{"formula": "clean Mo(110) surface", "case": "reaction SiH3(NiPr2) → SiH3* + NiPr2* (SiH3(NiPr2) = (diisopropylamino)silane) at a full inhibitor layer of butanethiol (bound by BuSH → C4H9S* + ½ H2; 5.9 per nm²), supercell area of 1.54 nm²", "xc": "r2SCAN+rVV10", "remark": "not checked against measurements; a structure isn't fully relaxed; from a constrained structure, not a true saddle; the inhibitors move aside, over an unknown barrier", "apparent activation energy relative to the separated reactants [eV]": 5.57, "Ea from the adsorbed state [eV]": 5.99, "transition-state energy difference between the inhibited and uninhibited surfaces (inhibited − uninhibited, each at its best site) [eV]": 8.31}
{"formula": "lone chromium atom on a free-standing one-layer 1H-NbS2 membrane with one vacant S column (two S atoms missing)", "xc": "rev-vdW-DF2", "remark": "the same calculation in r2SCAN+rVV10 missed its lab check; a lower state that displaces an atom of the sheet isn't counted", "binding strength at the deepest site, measured from the isolated atom (positive if bound) [eV]": 3.38, "energy relative to bulk Cr at its deepest site [eV]": 0.96, "energy of the lowest-energy site referenced to the adatom on the pristine sheet [eV]": 0.65}
{"formula": "amorphous Si3N4 with 4.3 NH2 and 4.3 NH per nm²", "case": "full inhibitor layer of CF3COOH (bound by CF3COOH + NH2* → C2O2F3* + NH3), 1.16 nm² cell, 3.4 molecules per nm²", "xc": "r2SCAN+rVV10", "remark": "one patch of a glass that a learned potential made; the slab has a lower form", "energy of the highest occupied electronic state of the slab with respect to the vacuum level [eV]": -6.63, "slab CBM vs. vacuum [eV]": -2.94}
{"formula": "baddeleyite-type hafnia", "case": "N_O–Ba_Hf complex, charge +2, at a 3-fold site of O, C1 symmetry, local vibrational mode: the highest of 2, mainly a stretch of O-N", "xc": "PBEsol at r2SCAN's lattice", "remark": "its lab check passed, but had no case like this", "harmonic frequency ω [cm-1]": 1096}
{"formula": "gaseous WO2H2⁺", "case": "doublet, cation of: dihydridodioxotungsten", "xc": "ωB97X-D3(BJ)", "Hirshfeld charge of the tungsten atom [e]": 1.09, "Hirshfeld q_min(O) [e]": -0.09, "maximum O partial atomic charge (Hirshfeld) [e]": 0.00, "Hirshfeld charge on each H atom [e]": 0.00, "Hirshfeld spin on W": -0.08, "minimum Hirshfeld spin population on any O atom": 0.23}
{"formula": "process PdF2(g) + e⁻ → PdF(g) + F⁺(g) + 2e⁻", "xc": "CCSD(T)//ωB97X-D3(BJ)", "remark": "not checked against measurements; a ground state's spin is unsure", "thermochemical reaction threshold ΔE(0 K) [eV]": 20.38}
{"formula": "GaI2 + H⁻ channel of DEA to gaseous GaHI2", "xc": "ωB97M-V//ωB97X-D3(BJ)", "remark": "not checked against measurements", "thermochemical reaction threshold ΔE(0 K) [eV]": 2.27}
{"formula": "Cu native-oxide surrogate, Cu2O(100) with 5.6 bridging OH per square nanometer", "case": "reaction [C5H7O2]* + Ru(tmm)(CO)3 → [C5H7O2]Ru(tmm)(CO)2* + CO (Ru(tmm)(CO)3 = tricarbonyl(trimethylenemethane)ruthenium) at a full inhibitor layer of acetylacetone (enol) (bound by Hacac + OH* → C5H7O2* + H2O; 2.8 per nm²), supercell area of 1.43 nm²", "xc": "r2SCAN+rVV10", "remark": "not checked against measurements", "reaction energy from the separated reactants to the adsorbed products [eV]": 0.99}
{"formula": "GaF3(01-12) at its fivefold site", "case": "reaction GaCl3* → Ga vacancy + GaCl3(g) at a top Ga atom (originally bonded to 5 F), 2.01 nm² cell", "xc": "HSE06-D3(BJ)//r2SCAN+rVV10", "remark": "not checked against measurements; a state may be metastable", "desorption energy of the etching product [eV]": 2.34}
{"formula": "Al7N8Sc", "sg": "Cm", "case": "Re_Sc, chemically ordered alloy", "xc": "HSE06", "remark": "spin-orbit coupling matters here, and is left out; less sure for a partly filled d or f shell; the carriers may be the host's own; a charge may not be stable; the host's gap may be too narrow", "trap level Et − Ev (4+/3+) [eV]": 0.36, "trap depth Ec − Et (4+/3+) [eV]": 5.01}
{"formula": "bare TiN(100)", "case": "reaction Mo(PhEt)2 → C16H19Mo* + H* (by C-H scission, on the surface's metal atoms; Mo(PhEt)2 = bis(ethylbenzene)molybdenum) at a full inhibitor layer of aniline (bound by aniline → C6H6N* + ½ H2; 4.5 per nm²), less one molecule per cell,, 1.78 nm² cell", "xc": "r2SCAN+rVV10", "remark": "not checked against measurements; a structure isn't fully relaxed; other bonds change too", "apparent activation energy relative to the separated reactants [eV]": 0.93, "transition-state energy difference between the inhibited and uninhibited surfaces (inhibited − uninhibited, each at its best site) [eV]": 1.00, "reaction energy from the separated reactants to the adsorbed products [eV]": 0.75}
{"formula": "zinc-blende GaP", "sg": "F-43m", "case": "interstitial P, charge +1, Cs symmetry, local vibrational mode: the highest of 6 found about its light atoms", "xc": "RPBE at r2SCAN's lattice", "remark": "further local modes may be missing", "harmonic mode frequency ω (64-site supercell, Brillouin zone sampled at one point) [cm-1]": 483}
{"formula": "Ir/1H-WSe2 free-standing monolayer with a four-Se vacancy cluster made of two adjacent empty columns (one Ir atom)", "xc": "HSE06+rVV10 on r2SCAN+rVV10 geometries", "remark": "the same calculation in r2SCAN+rVV10 missed its lab check", "binding strength at the deepest site, measured from the isolated atom (positive if bound) [eV]": 6.52, "energy of the lowest-energy site referenced to the adatom on the pristine sheet [eV]": -4.01}
{"formula": "NiAl (nickel monoaluminide)", "sg": "Pm-3m", "case": "F at a vacancy trap on the Ni sublattice, F coordination: 2 Al, incl. E_f(V_Ni) vs. elemental Ni, F source: F2 gas", "xc": "RPBE on rescaled r2SCAN geometries", "remark": "not checked against measurements", "solution energy without ZPE correction [eV]": -0.48, "solution energy with zero-point vibrational energy (ZPVE) evaluated at the r2SCAN level [eV]": -0.46}
{"formula": "clean NiSi(010) (Pnma setting, b the shortest axis)", "case": "surface Si atom (bonded to 4 Ni and Si, and to Si of the adsorbate; 0.2 Å above the adsorbate-free surface's top heavy atom; one of 2 alike) beside reacted SiCl2 (split into ClSi (on Ni and Si) and Cl (on Si)), θ = 0.89 nm⁻²", "xc": "PBEsol ΔSCF on r2SCAN+rVV10 geometries", "remark": "its lab check passed, but had no case like this; the thin slab distorts; the surface is metastable, as it has a lower form; other products may be lower", "binding energy of the Si 2p3/2 photoemission line (zero at the Fermi level, calibrated using one measured line) [eV]": 99.22, "ΔBE(Si 2p3/2) vs. the substrate peak [eV]": -0.54}
{"formula": "the gas-phase dissociative ionization e⁻ + SiCl2(NHtBu) → SiCl2⁺ + NHtBu + 2 e⁻", "xc": "r2SCAN-D4//ωB97X-D3(BJ)", "remark": "not checked against measurements", "thermochemical reaction threshold ΔE(0 K) [eV]": 11.97}
{"formula": "bulk SiGe (F-43m) in which 1.56% of the germanium sites are occupied by antimony (impurity density 3.7×10²⁰ cm⁻³)", "case": "neutral dopants arranged periodically in an ordered alloy, fixed undoped r2SCAN cell, without spin-orbit interaction", "xc": "LAK on r2SCAN geometries", "remark": "not checked against measurements", "number of free electrons per dopant atom": 1}
{"formula": "F solute at the Σ9(221)[1-10] STGB in fcc Ir", "case": "solute in its most stable interstitial site, area per solute 0.89 nm²", "xc": "r2SCAN", "remark": "this method missed its lab check", "energy of the segregated solute minus that of the solute on a substitutional site in bulk Ir [eV]": -0.55}
{"formula": "α-cristobalite SiO2(101) at a surface fluorine density of 4.9 nm⁻²", "case": "ligand transfer F* + Si(CH3)3(NMe2) → NMe2* + SiF(CH3)3, which hands NMe2 to a top Si atom (originally bonded to 3 O and 1 F), cell area 1.63 nm²", "xc": "r2SCAN+rVV10", "remark": "this method missed its lab check on barriers", "intrinsic activation energy (relative to the adsorbed reactant) [eV]": 1.20, "ETS relative to the separated reactants [eV]": 0.62, "reverse barrier height referenced to the adsorbed products [eV]": 1.47, "largest cumulative energy rise from any state to a later one on the reaction and desorption pathway [eV]": 1.20}
{"formula": "tetragonal (P42/nmc) phase of HfO2 doped with Al on 6.25% of cation sites, with 1.56% of the O sites vacant for charge compensation", "case": "εxx = εyy = +3% referred to the polar phase's (001) plane, this phase's own lowest-energy orientation, one SQS realization, Hf30Al2O63", "xc": "r2SCAN+rVV10", "remark": "not checked against measurements; the tetragonal cell is distorted, and is tetragonal only on average", "short lattice constant of the pseudocubic cell [angstrom]": 4.988, "intermediate pseudocubic lattice parameter [angstrom]": 5.148, "largest of the three pseudocubic cell lengths [angstrom]": 5.379}
{"formula": "an isolated pair of neutral Sn and Ir atoms", "case": "lowest electronic state found, the interaction energy over the bare nuclei's repulsion", "xc": "scalar-relativistic r2SCAN", "remark": "not checked against measurements", "screening function at r = 0.4 Å": 0.0606, "screening function at r = 0.45 Å": 0.0473, "screening function at r = 0.5 Å": 0.0377, "screening function at r = 0.6 Å": 0.0250, "screening function at r = 0.7 Å": 0.0167, "screening function at r = 0.8 Å": 0.0113}
{"formula": "gaseous ZrH2Cl2", "case": "name: dichlorodihydridozirconium", "xc": "r2SCAN-D4//ωB97X-D3(BJ)", "remark": "not checked against measurements", "vertical ionisation energy (VIE) [eV]": 10.72, "IE_ad (rearranged cation structure) [eV]": 8.30, "vertical electron affinity (VEA) [eV]": 1.04, "adiabatic electron affinity (AEA) [eV]": 1.37, "negative-ion vertical detachment energy [eV]": 1.61}
{"formula": "CH3CHNHCH3_ad → CH3CNHCH3_ad + H_ad on δ-Ni2Si (100) (Ni-terminated, axes b < a < c)", "xc": "harmonic transition-state theory on rev-vdW-DF2", "remark": "this method missed its lab check on barriers", "log10 of the forward rate constant in s⁻¹ at 200 °C": 7.1, "log10 of the forward rate constant in s⁻¹ at 300 °C": 8.3, "log10 of the forward rate constant in s⁻¹ at 400 °C": 9.2, "log10 of the backward rate constant in site⁻¹ s⁻¹ at 300 °C and unit coverages": 8.5}
{"formula": "zinc-blende InP", "sg": "F-43m", "case": "Ge on P's site, in its lowest form at each charge", "xc": "r2SCAN", "relaxation volume ΔV_rel of the 0 charge state [Å³]": 6.9, "biaxial strain coefficient of the formation energy, (001) plane, tensile strain positive, charge state q = 0 [meV/%]": -27, "lowest slope of formation energy vs. tensile strain among defect orientations, uniaxial stress along [110], charge 0 [meV/%]": -31, "strain derivative of the defect formation energy for uniaxial stress along [110] (tensile strain positive), charge state 0, maximum over defect orientations [meV/%]": 5}
{"formula": "gas-phase reaction SiCl3(CH2CH2CH3) + Si(NH2)(OSiH3)3 → Si(OSiH3)3(NHSiCl2(CH2CH2CH3)) + HCl", "case": "second reactant: a molecular model of an amino group on oxide; surface modeled: silicon oxynitride", "xc": "transition-state theory with Eckart tunneling on r2SCAN-D4//ωB97X-D3(BJ)", "remark": "not checked against measurements", "log10 rate constant (cm3 molecule-1 s-1, 100 °C, high-P limit)": -26.0, "log10 rate constant (cm3 molecule-1 s-1, 200 °C, high-P limit)": -24.4, "log10 rate constant (cm3 molecule-1 s-1, 300 °C, high-P limit)": -23.3, "log10 rate constant (cm3 molecule-1 s-1, 400 °C, high-P limit)": -22.6}
{"formula": "the gas-phase dissociation Mo(N2) → Mo + N2", "xc": "ωB97M-V//ωB97X-D3(BJ)", "remark": "not checked against measurements", "bond strength (BDE, 0 K) [eV]": -0.02}
{"formula": "gas-phase dissociative ionization e⁻ + iBu → C3H6 + CH3⁺ + 2 e⁻", "case": "parent molecule: isobutyl radical", "xc": "r2SCAN-D4//ωB97X-D3(BJ)", "remark": "not checked against measurements", "thermochemical reaction threshold ΔE(0 K) [eV]": 11.10}
{"formula": "amorphous silicon oxycarbide with 9% C and no H (modelled as Si42C10O64)", "case": "one Cl2 molecule, at one cell's lowest site, centred 3.28 Å from the nearest atom of the undisturbed glass, closest contact Cl to O 2.73 Å", "xc": "rev-vdW-DF2 on r2SCAN+rVV10 geometries", "remark": "not checked against measurements; the glass is a bond-switching model; for the intact gas, which may also react with the glass", "incorporation energy relative to the isolated gas species (negative if bound) [eV]": -0.64}
{"formula": "N on O's site in amorphous Ga-Zn oxide (Ga:Zn = 2:1)", "case": "at an O site originally bonded to Ga at 1.84 Å, Ga at 1.88 Å, Zn at 1.96 Å, Fermi level at the conduction band minimum, against ½N2 and ½O2", "xc": "r2SCAN", "remark": "a learned potential made the glass; not checked against measurements, and a related check on crystals missed; a single hole may be bound too weakly; one site in one model", "energy required to form the defect in charge state 0 [eV]": 4.74}
{"formula": "gas-phase silylation reaction Al(CH3)3 + SiH2Cl2 → Al(SiHCl2)(CH3)2 + CH4", "xc": "r2SCAN-D4//ωB97X-D3(BJ)", "remark": "not checked against measurements", "ΔH of reaction at 298 K [kJ/mol]": -9.9}
{"formula": "zinc-blende BP", "sg": "F-43m", "case": "interstitial Cr, in the growth that favours it most, with chemical potentials relative to the elements of -0.47 eV for Cr", "xc": "r2SCAN with HSE06 band edges", "remark": "a lower state may be missing; an unsure finite-size correction; not checked against measurements", "E_form at the VBM (q = +2) [eV]": 3.72}
{"formula": "C–K pair (neutral atoms, isolated)", "case": "lowest state found, E(AB) − E(A) − E(B)", "xc": "scalar-relativistic MP2", "remark": "not checked against measurements", "potential energy of interaction with the atoms 1.4 Å apart [eV]": 5.339, "potential energy of interaction with the atoms 1.5 Å apart [eV]": 3.773, "potential energy of interaction with the atoms 1.6 Å apart [eV]": 2.621, "potential energy of interaction with the atoms 1.8 Å apart [eV]": 0.639, "potential energy of interaction with the atoms 2 Å apart [eV]": -0.979, "potential energy of interaction with the atoms 2.2 Å apart [eV]": -1.778}